Simulation summary

crystal, symmetry, functional, remark, result
2H-WSe2, P63/mmc, HSE06 with spin–orbit coupling, -, intrinsic S at T = 600 K (DOS scattering model) 203 μV/K
BaNiN3, C2/m, HSE06 with spin–orbit coupling, -, intrinsic S at T = 900 K (DOS scattering model) 222 μV/K
Li2CeP2, P-3m1, HSE06 with spin–orbit coupling, "The electrons are so heavy that they may hop rather than move in bands, which the calculation assumes", intrinsic S at T = 900 K (DOS scattering model) 774 μV/K
B7WY3, "Cmcm, no. 63", HSE06 with spin–orbit coupling, -, intrinsic S at T = 300 K (DOS scattering model) 0 μV/K; intrinsic S at T = 600 K (DOS scattering model) -2 μV/K; intrinsic S at T = 900 K (DOS scattering model) -9 μV/K
CaYCuSeS2, Cmcm, HSE06 with spin–orbit coupling, -, intrinsic S at T = 900 K (DOS scattering model) -832 μV/K
AsGeSe, "C2/m, no. 12", HSE06 with spin–orbit coupling, -, intrinsic S at T = 600 K (DOS scattering model) -58 μV/K; intrinsic S at T = 900 K (DOS scattering model) -57 μV/K
AsNSr4Te, "Cmcm, no. 63", r2SCAN with spin–orbit coupling, "The undoped crystal's own electrons and holes change the coefficient by 10 μV/K or more up to 10¹⁹ per cm³ at 900 K, and the second set's often at heavier doping and lower temperature too. Those values hang on the gap, and on giving electrons and holes the same relaxation time. r2SCAN usually makes a gap too narrow. HSE06 gives these bands a gap of 1.13 eV", intrinsic S at T = 300 K (DOS scattering model) -882 μV/K
rock-salt CaTe, "Fm-3m, no. 225", HSE06 with spin–orbit coupling, -, intrinsic S at T = 900 K (DOS scattering model) -39 μV/K
hexagonal GeSb2Te4, R-3m, HSE06 with spin–orbit coupling, -, intrinsic S at T = 900 K (DOS scattering model) 27 μV/K
AgBiSr, "P6_3/mmc, no. 194", r2SCAN with spin–orbit coupling, "The undoped crystal's own electrons and holes change the coefficient by 10 μV/K or more up to 10¹⁹ per cm³ at 300 K, up to 10²⁰ at 600 K and up to 10²⁰ at 900 K, and the second set's often at heavier doping and lower temperature too. Those values, of which some even have their sign reversed, hang on the overlap, and on giving electrons and holes the same relaxation time. r2SCAN can close a real gap", intrinsic S at T = 300 K (DOS scattering model) 40 μV/K
stannite-type CdCu2SnTe4, -, r2SCAN with spin–orbit coupling, "The undoped crystal's own electrons and holes change the coefficient by 10 μV/K or more up to 10¹⁹ per cm³ at 300 K, up to 10²⁰ at 600 K and up to 10²⁰ at 900 K, and the second set's often at heavier doping and lower temperature too. Those values, of which some even have their sign reversed, hang on the gap, and on giving electrons and holes the same relaxation time. r2SCAN usually makes a gap too narrow. HSE06 gives these bands a gap of 0.51 eV", intrinsic S at T = 300 K (DOS scattering model) -98 μV/K; intrinsic S at T = 600 K (DOS scattering model) -89 μV/K
Cl2Ge3La3, "C2/m, no. 12", HSE06 with spin–orbit coupling, -, intrinsic S at T = 300 K (DOS scattering model) -8 μV/K